r2SCANh run on Ca6Ge2O in Fm-3m, on the lattice of Ca6Sn2O finished: computed band gap = 1.0 eV
hybrid DFT (HSE06) run on CoPt2Ni in P2/m, -1.2% biaxial strain in the (001) plane finished: computed band gap = 0.0 eV
HISS run on TaV2Mo5 in I4/mmm finished: computed band gap = 0.0 eV
r2SCAN+rVV10 run on W3VCN in Imm2, -3% biaxial strain parallel to (010) finished: computed band gap = 0.0 eV
B3PW91 run on LuWN3 in P21/m finished: computed band gap = 2.5 eV
hybrid DFT (HSE06) run on CdMg2ZnSeTe3 in Amm2 finished: computed band gap = 1.6 eV
rev-vdW-DF2 run on TiGeO4 in I-4m2 finished: computed band gap = 2.5 eV
hybrid DFT (HSE06) run on ordered Cs0.25K0.25Rb0.5MgP in I4mm, -1% biaxial strain parallel to (100) finished: computed band gap = 2.4 eV